We ran r²SCAN on Y2IrPt3Si4 (#115) and found that its Fermi-level DOS projected onto Y 4d orbitals (per eV per Y atom) is 0.58, its Fermi-level DOS projected onto Ir 5d orbitals (per eV per Ir atom) is 0.51, its Fermi-level DOS projected onto Pt 5d orbitals (per eV per Pt atom) is 0.20 and its Fermi-level DOS projected onto Si 3p orbitals (per eV per Si atom) is 0.25.

When ZrNbO4 (#109) is calculated with r²SCAN, the Fermi-level DOS projected onto Zr 4d orbitals (per eV per Zr atom) is 0.15, the Fermi-level DOS projected onto Nb 4d orbitals (per eV per Nb atom) is 1.54 and the Fermi-level DOS projected onto O 2p orbitals (per eV per O atom) is 0.083.

When HfFe5P3 (#11) is calculated with r²SCAN, the Fermi-level DOS projected onto Hf 5d orbitals (per eV per Hf atom) is 0.36, the Fermi-level DOS projected onto Fe 3d orbitals (per eV per Fe atom) is 0.55 and the Fermi-level DOS projected onto P 3p orbitals (per eV per P atom) is 0.092.

When V4FeRu (P4/mmm) is calculated with r²SCAN, the Fermi-level DOS projected onto V 3d orbitals (per eV per V atom) is 0.82, the Fermi-level DOS projected onto Fe 3d orbitals (per eV per Fe atom) is 0.27 and the Fermi-level DOS projected onto Ru 4d orbitals (per eV per Ru atom) is 0.30.

When Y2Pd2B2CN (#99) is calculated with r²SCAN, the Fermi-level DOS projected onto Y 4d orbitals (per eV per Y atom) is 0.43, the Fermi-level DOS projected onto Pd 4d orbitals (per eV per Pd atom) is 0.23, the Fermi-level DOS projected onto B 2p orbitals (per eV per B atom) is 0.25, the Fermi-level DOS projected onto C 2p orbitals (per eV per C atom) is 0.15 and the Fermi-level DOS projected onto N 2p orbitals (per eV per N atom) is 0.095.

When Ce4PaO10 (I4/mmm) is calculated with r²SCAN, the Fermi-level DOS projected onto Ce 5d orbitals (per eV per Ce atom) is 0.025, the Fermi-level DOS projected onto Ce 4f orbitals (per eV per Ce atom) is 2.16, the Fermi-level DOS projected onto Pa 6d orbitals (per eV per Pa atom) is 0.016, the Fermi-level DOS projected onto Pa 5f orbitals (per eV per Pa atom) is 0.11 and the Fermi-level DOS projected onto O 2p orbitals (per eV per O atom) is 0.011.

We ran r²SCAN on Rh4GaAs (Pmc21) and found that its Fermi-level DOS projected onto Rh 4d orbitals (per eV per Rh atom) is 1.09, its Fermi-level DOS projected onto Ga 4s orbitals (per eV per Ga atom) is 0.045, its Fermi-level DOS projected onto Ga 4p orbitals (per eV per Ga atom) is 0.12, its Fermi-level DOS projected onto As 4s orbitals (per eV per As atom) is 0.032 and its Fermi-level DOS projected onto As 4p orbitals (per eV per As atom) is 0.14.

We ran r²SCAN on YHf2Ir3 (#123) and found that its Fermi-level DOS projected onto Y 4d orbitals (per eV per Y atom) is 0.74, its Fermi-level DOS projected onto Hf 5d orbitals (per eV per Hf atom) is 0.51 and its Fermi-level DOS projected onto Ir 5d orbitals (per eV per Ir atom) is 0.54.

When Ti2NiIr2CuAl2 (#115) is calculated with r²SCAN, the Fermi-level DOS projected onto Ti 3d orbitals (per eV per Ti atom) is 0.76, the Fermi-level DOS projected onto Ni 3d orbitals (per eV per Ni atom) is 0.17, the Fermi-level DOS projected onto Ir 5d orbitals (per eV per Ir atom) is 0.24, the Fermi-level DOS projected onto Cu 3d orbitals (per eV per Cu atom) is 0.28 and the Fermi-level DOS projected onto Al 3p orbitals (per eV per Al atom) is 0.25.

We ran r²SCAN on W2Rh3Ir3 (#187) and found that its Fermi-level DOS projected onto W 5d orbitals (per eV per W atom) is 0.51, its Fermi-level DOS projected onto Rh 4d orbitals (per eV per Rh atom) is 0.79 and its Fermi-level DOS projected onto Ir 5d orbitals (per eV per Ir atom) is 0.54.

We ran r²SCAN on Mg2Pd9As (#123) and found that its Fermi-level DOS projected onto Pd 4d orbitals (per eV per Pd atom) is 0.86, its Fermi-level DOS projected onto As 4s orbitals (per eV per As atom) is 0.019 and its Fermi-level DOS projected onto As 4p orbitals (per eV per As atom) is 0.33.

We ran r²SCAN+rVV10 on SbTe2Se6 (C2/m) and found that its Fermi-level DOS projected onto Sb 5s orbitals (per eV per Sb atom) is 0.40, its Fermi-level DOS projected onto Sb 5p orbitals (per eV per Sb atom) is 0.028, its Fermi-level DOS projected onto Te 5s orbitals (per eV per Te atom) is 0.033, its Fermi-level DOS projected onto Te 5p orbitals (per eV per Te atom) is 0.030 and its Fermi-level DOS projected onto Se 4p orbitals (per eV per Se atom) is 0.33.

We ran r²SCAN on LuPtSi (#62) and found that its Fermi-level DOS projected onto Lu 5d orbitals (per eV per Lu atom) is 0.43, its Fermi-level DOS projected onto Lu 4f orbitals (per eV per Lu atom) is 0.003, its Fermi-level DOS projected onto Pt 5d orbitals (per eV per Pt atom) is 0.20 and its Fermi-level DOS projected onto Si 3p orbitals (per eV per Si atom) is 0.30.

We ran r²SCAN+rVV10 on ordered La3SbTe0.5Se1.5 (#12) and found that its Fermi-level DOS projected onto La 5d orbitals (per eV per La atom) is 0.63, its Fermi-level DOS projected onto La 4f orbitals (per eV per La atom) is 0.14, its Fermi-level DOS projected onto Sb 5s orbitals (per eV per Sb atom) is 0.002, its Fermi-level DOS projected onto Sb 5p orbitals (per eV per Sb atom) is 0.10, its Fermi-level DOS projected onto Te 5s orbitals (per eV per Te atom) is 0.002 and its Fermi-level DOS projected onto Te 5p orbitals (per eV per Te atom) is 0.058.

When Dy2Tl (Pmmn) is calculated with r²SCAN, the Fermi-level DOS projected onto Dy 5d orbitals (per eV per Dy atom) is 0.57, the Fermi-level DOS projected onto Tl 6s orbitals (per eV per Tl atom) is 0.007 and the Fermi-level DOS projected onto Tl 6p orbitals (per eV per Tl atom) is 0.18.

We ran r²SCAN on LaMgCu (#51) and found that its Fermi-level DOS projected onto La 5d orbitals (per eV per La atom) is 1.54, its Fermi-level DOS projected onto La 4f orbitals (per eV per La atom) is 0.16 and its Fermi-level DOS projected onto Cu 3d orbitals (per eV per Cu atom) is 0.080.